Simulation summary

[HSE06 (partly with r2SCAN force constants) + T-matrix and Boltzmann transport] 3C-SiC (space group #216), Pb_{C} center, charge state +3, 3 unpaired electrons, free-carrier scattering neglected, defect concentration 1 × 10²⁰ cm⁻³ (remark: the same calculation in r2SCAN missed its lab check on dopants that give free carriers; the defect's scattering is probably a little low; leaves out scattering by the defect's spin or reorientation; from a small supercell, whose images affect the defect strongly): lattice thermal conductivity at 300 K with defect scattering from force-constant changes only = 256 W/m-K
[PBEsol (partly with r2SCAN force constants) + T-matrix and Boltzmann transport] β-Si3N4 (space group P63/m), As on N's site, 6h N site, charge -2, As relaxed off the site, no free-carrier scattering, 1e20 defects/cm³ (remark: the same calculation in r2SCAN missed its lab check on dopants that give free carriers; the defect's scattering is probably a little low; may not be converged in the phonon mesh; this method makes the pure crystal's conductivity far too high): κL (⊥ c, 300 K) = 43.6 W/m-K, κL ∥ c at 300 K = 68.4 W/m-K